{"formula": "Ti2ReB2", "sg": "P4/mbm", "case": "(211) facet", "xc": "DFT (r2SCAN)", "γ_surf [J/m^2]": 3.47}
{"formula": "ZnBe2Te3", "sg": "Cmc21", "case": "(010) surface", "xc": "DFT (r2SCAN)", "γ_surf [J/m^2]": 0.35}
{"formula": "MgTiAs2O6", "sg": "P3m1", "case": "(01-11) facet", "xc": "DFT (r2SCAN)", "γ_surf [J/m^2]": 0.65}
{"formula": "TaCuSi", "sg": "Pnma", "case": "(001) facet", "xc": "DFT (r2SCAN)", "γ_surf [J/m^2]": 2.48}